{"formula": "BaSb2O6", "sg": "P-31m", "xc": "DFT-PBEsol", "computed E_gap [eV]": 3.01}